Computed values

r2SCAN+rVV10 gives Pca2₁ Hf0.5Zr0.5O2 with 6.25% Ca on cation sites, compensated by vacancies on 3.12% of O sites ((111)-oriented film at 0% biaxial strain, single Hf15Zr15Ca2O62 special quasirandom structure) a Z*(Ca), mean of 2.54 e, a Z*(Hf), mean of 5.18 e, a Z*(Zr), mean of 5.27 e and a Z*(O), mean of -2.61 e.